DFT results

Within PBE, the (0001) facet of β-germanium nitride (d_slab = 7.8 Å) is found to have a surface energy of 1.94 J/m².
Within PBE+D3, a freestanding sheet of β-lead(II) oxide [Pbcm] (number of layers: 1) is found to have a ΔHf of -1.03 eV per atom.
The (1 1 0) facet of intermetallic NbW4 [I4/mmm] (d_slab = 9.0 Å) was studied in r2SCAN, where its average nearest-neighbor distance equals 2.681 Å, its film thickness measured between the outermost atomic centers equals 6.875 Å and its closest atom–atom distance equals 2.656 Å.
Within PBE+D3(BJ), a sheet of 1T-HfSe2 [P-3m1] (1 layer) is found to have a conduction band minimum below the vacuum level of 4.96 eV.
Ba4SnPbO8 (barium tin lead oxide) [Cmmm] was studied in LDA (remark: doubtful: it includes the strain energy of another functional's geometry), where its ΔE_mix vs. I4/mmm Ba2PbO4 and I4/mmm Ba2SnO4 equals 0.750 meV/atom.
A freestanding sheet of ordered W0.5Mo0.5Te2 [Pm] (2-layer-thick film) was studied in LDA, where its density of electronic states g(E) within roughly 0.2 eV on either side of the Fermi level equals 0.243 states/eV per atom.
Within PBE, a slab model of the (001) surface of intermetallic VPt2 (~13 Å thick, outermost Pt replaced by Ni) is found to have a net magnetic moment μ of 0.19 Bohr magnetons per atom.
Within rev-vdW-DF2, the (11-20) facet of GeSiCSn [P3m1] (d_slab = 7.5 Å) is found to have an ionization energy of 4.43 eV.
C14 HfAl2 was studied in MACE-MPA-0 (machine-learned potential), where its atomic volume equals 17.4 Å³ per atom.
Within r2SCAN, the (010) surface of CaBAs [C2/m] (3.6 Å film) is found to have an average nearest-neighbor distance of 2.193 Å, a film thickness measured between the outermost atomic centers of 2.351 Å and a closest atom–atom distance of 1.584 Å.
The (110) surface of Al [Fm-3m] (7.1 Å film) was studied in PBE+D3(BJ), where its work function Φ equals 3.94 eV. Experiment gives it a work function of 4.28 eV (fcc, (110) face).
The (1 1 0) facet of YSc3InN5 (yttrium scandium indium nitride) [I4mm] (d_slab = 9.2 Å) was studied in PBEsol, where its surface energy equals 1.06 J/m².
Ga5AlAs5Sb [P3m1] was studied in r2SCAN, where its ΔHf equals -0.41 eV per atom.
KLaZrTiO6 [I-4] was studied in MS2, where its electron effective mass equals 1.56 m₀.
Within LDA, a Bi-for-Si substitution (BiSi) (next to 2 Ge, 1 Pb and 1 Si) in PbSi3Ge4 [Pm] (x_Bi = 8.33%) is found to have a calculated energy of the lowest unoccupied state relative to the highest occupied state of 0.000 eV.
A Sn-for-Nb substitution (SnNb) in WC-type niobium nitride (doped with 25% tin and biaxially strained by +0.75% in the (0001) plane) was studied in TPSS, where its density of electronic states g(E) within roughly 0.4 eV on either side of the Fermi level equals 0.279 states/eV per atom.
A neutral Hf vacancy defect (VHf) (14-fold site) in intermetallic Hf2Mn [Fd-3m] (24-atom supercell) was studied in PBEsol, where its average outward displacement of the defect's nearest neighbors equals 0.013 Å and its largest displacement of a host atom equals 0.183 Å.
Within PBEsol, MgCu2-type BaRh2 is found to have a density of electronic states g(E) within roughly 0.4 eV on either side of the Fermi level of 1.493 states/eV per atom.
The (1 0 0) facet of Au (gold) [I4/mmm] (d_slab = 11.9 Å) was studied in PBE (remark: doubtful: it includes the strain energy of another functional's geometry), where its surface energy equals 0.93 J/m². When Au (fcc, Fm-3m) is measured, the mean surface energy is 1.4 J/m².
The (0 0 1) facet of Sr2CuO4 (strontium copper oxide) [I4/mmm] (d_slab = 12.2 Å) was studied in r2SCAN, where its density of electronic states g(E) within roughly 0.2 eV on either side of the Fermi level equals 0.412 states/eV per atom.
The (0001) facet of β-silicon nitride (d_slab = 7.3 Å) was studied in PBEsol, where its ionization energy equals 5.81 eV.
The (1 1 0) facet of HP3-silicon disulfide (d_slab = 8.0 Å) was studied in HSE06@PBE, where its calculated bandgap energy equals 3.46 eV.
Ta3CN2 [R32] was studied in r2SCAN, where its ΔHf equals -1.02 eV per atom.
Within MACE-MPA-0 (machine-learned potential), a Ge-for-Al substitution (GeAl) (site 2 of 3) in ordered Ga0.5Al0.5N [P3m1] (1 in every 12 substituted) is found to have an energy of substitution of 2.93 eV.
ZrBr4 (zirconium tetrabromide) [P2/c] was studied in SCAN (remark: doubtful), where its reciprocal of the direction-averaged inverse hole effective mass equals 1.271 m₀.
Within PBEsol, the (0 0 1) facet of Li2PtF6 (lithium hexafluoroplatinate(IV)) [P42/mnm] (d_slab = 18.3 Å) is found to have an average nearest-neighbor distance of 1.948 Å, a film thickness measured between the outermost atomic centers of 16.73 Å and a closest atom–atom distance of 1.876 Å.
ordered CdSe0.5Te0.5 [P3m1] was studied in LDA (remark: doubtful: it includes the strain energy of another functional's geometry), where its ΔHf equals -0.40 eV per atom.
A neutral C-on-Si antisite (site 2 of 4) in MoSi4C5 [P3m1] (40-atom cell, from the pure elements) was studied in PBE, where its E_form equals 3.90 eV.
Within PBE+rVV10L, ordered GaAs0.2Sb0.8 [R3m] (remark: doubtful: it includes the strain energy of another functional's geometry) is found to have a ΔHf of -0.14 eV per atom.
A freestanding sheet of HfTaS2Se2 [Pm] (2-layer-thick film) was studied in PBE+D3(BJ) (remark: doubtful), where its work function Φ equals 5.13 eV.
The (11-20) facet of TiSiC2 [R3m] (d_slab = 9.6 Å) was studied in PBE, where its ionization energy equals 4.22 eV.
A neutral Ga vacancy (site 2 of 3) in InGa6AlN8 [P-42m] (32-atom cell, from the pure elements) was studied in PET-OMat-S (machine-learned potential), where its E_form equals 6.85 eV.